{"formula": "CuIrS2", "sg": "R-3m, No. 166", "xc": "r2SCAN", "ab-plane effective electron mass [m₀]": 0.39, "electron effective mass along c [m₀]": 0.36}